First-principles data

With r²SCAN+rVV10, we obtain for Rb$_4$Br$_3$F in P2/c a mean Bader charge (Rb) of 0.84 e, a mean Bader charge (Br) of -0.83 e and a mean Bader charge (F) of -0.89 e.